DFT results

| formula | space group | case | method | result |
|---|---|---|---|---|
| monoclinic HfTaV2S8 | P2/m, no. 10 | - | r2SCAN+D3(BJ) | unit cell dimension a 5.756 Å; length of lattice vector b 3.411 Å; c-axis lattice parameter 11.85 Å; D_calc 5.123 g cm⁻³; ⟨dNN⟩ 2.415 Å; β (conventional cell) 90.19 ° |
| cubic Ta3Al2C | P4_132, no. 213 | gallium atom occupying an aluminum lattice site, substitution level 1/8 | r²SCAN | unit cell dimension a 7.058 Å; average of the 12 shortest interatomic distances from the doping site 2.867 Å; change in average atomic volume -0.214 % |
| shandite-type Rh3Pb2S2 | - | cadmium atom occupying a lead lattice site (6-fold site), substitution level 1/8 | r²SCAN | unit cell dimension a 5.721 Å; c-axis lattice parameter 13.96 Å; average of the 6 shortest interatomic distances from the doping site 2.881 Å; change in average atomic volume -0.914 % |
| monoclinic GaAlO3 | Cm, no. 8 | - | r²SCAN | unit cell dimension a 15.95 Å; length of lattice vector b 3.067 Å; c-axis lattice parameter 6.129 Å |